Calculated properties

Q: What does unimolecular rate theory on CCSD(T)//PBE0-D3(BJ) give for gaseous Al(CH3CH(CH2)CH3)2I (10 Pa in 100 Pa of N2) (remark: the same calculation in ωB97M-V missed its lab check on main-group rates)?
A: The log₁₀ of the overall single-step unimolecular decomposition rate (s⁻¹) at 100 °C is -3.4, the log₁₀ of the overall single-step unimolecular decomposition rate (s⁻¹) at 200 °C is 0.1, the log₁₀ of the overall single-step unimolecular decomposition rate (s⁻¹) at 300 °C is 2.4, the log₁₀ of the overall single-step unimolecular decomposition rate (s⁻¹) at 400 °C is 4.0 and the temperature giving a total first-order rate constant of 0.01 s⁻¹ for one-step unimolecular decomposition is 135 °C.